Calculated properties

rev-vdW-DF2 gives the band of the C-H stretch of CH3 bonded to C (mixed with the antisymmetric C-H stretch of CH2 bonded to C and Zn; one mode per cell) at the reacting site after the step Hf-O-H* + ZnEt2 → Hf-O-ZnEt* + C2H6 (earlier: HfCl4 binds at O-H and loses Cl as HCl, then H2O replaces the grafted group's Cl with OH, releasing HCl (three times)) on SiO₂(101) (α-cristobalite, 4.9 single silanols/nm²) (cell area 1.6 nm²) (remark: such values missed their lab check in r2SCAN+rVV10; the product may have lower forms) a band position (harmonic approximation) of 2983 cm^-1.